an O vacancy near the interface of amorphous La2O3 on amorphous SiO2, 0.8 Å into the amorphous La2O3 from interface 2, at a site bonded to 3 La + 1 Si; TASK (remark: one site in one model; the defect moves or rebonds away from this site; a nearby site is lower; a lower state of another sort isn't counted; not converged with the cell's size; a lower structure may be missing; the same calculation in HSE06 missed its lab check); (+2/+1) charge transition level above the VBM of amorphous La2O3 1.25 eV